PBEsol run on Cd2SnSiP4 (I-4), +2.4% biaxial strain in the (110) plane finished: cell volume per atom = 23.6 Å^3/atom
PBEsol run on Sc6LiCd2Ga3 (Immm) finished: cell volume per atom = 19.3 Å^3/atom
r2SCAN+rVV10 run on Co4RhNb (F-43m) finished: cell volume per atom = 12.3 Å^3/atom
r2SCAN run on Pd2VTiSi4 (P4/mmm) finished: cell volume per atom = 13.6 Å^3/atom